r²SCAN+U+rVV10 predicts that MnInF3 (space group P-1) (remark: has imaginary modes) has a most negative phonon frequency of -40 cm⁻¹, an upper limit of the phonon spectrum of 417 cm⁻¹ and a highest LO phonon frequency at Γ of 413 cm⁻¹. HSE gives alpha-sodium vanadium trioxide an ε∞ of 3.03, a refractive index n of 1.74, a birefringence Δn of 0.167, an electronic zero-frequency reflectivity R(0) of 0.073 and an electronic dipole polarizability of 6.67 Å³ per formula unit. Measurements on NaVO3 (β, metamunirite, Pnma) find a refractive index of 1.78 (at 589 nm, least principal value). r²SCAN + SOC gives p-type transport in ScY3S6 (space group P21/m) a S at carrier concentration 1e+18 cm⁻³ and T = 900 K of 614 μV K⁻¹, a S at carrier concentration 1e+19 cm⁻³ and T = 900 K of 418 μV K⁻¹, a S at carrier concentration 1e+20 cm⁻³ and T = 900 K of 223 μV K⁻¹ and a S at carrier concentration 1e+21 cm⁻³ and T = 900 K of 62 μV K⁻¹. r²SCAN+rVV10 gives ordered BaSe0.5S0.5 (space group Pmmn) (remark: without LO-TO splitting) an ω_max(Γ) of 194 cm⁻¹. HSE06 + SOC gives negative charge carriers (e⁻) in WIn2Ba3O9 (space group P-3m1) a maximum power factor divided by relaxation time at 300 K of 24 ×10¹⁰ W/(m K² s), a maximum power factor divided by relaxation time at 600 K of 23 ×10¹⁰ W/(m K² s) and a maximum power factor divided by relaxation time at 900 K of 20 ×10¹⁰ W/(m K² s). r²SCAN+rVV10 predicts that Bi2Ni (space group C2/m) has a wavenumber shift per unit pressure of the highest-lying mode of 2.5 cm-1/GPa, a mode Grüneisen parameter γ(ω_max) of 0.60, a minimum mode Grüneisen parameter for frequencies at or above 50 cm-1 of 0.35 and a B of 51 GPa. HSE gives In2BiSe4 (space group P4/nnc) an ε∞ of 7.66, a refractive index n of 2.77, a birefringence Δn of 0.042, an electronic zero-frequency reflectivity R(0) of 0.220 and an electronic dipole polarizability of 34.4 Å³ per formula unit. r²SCAN gives Zr3O3N2 (space group Cm) a static k value of 19.3.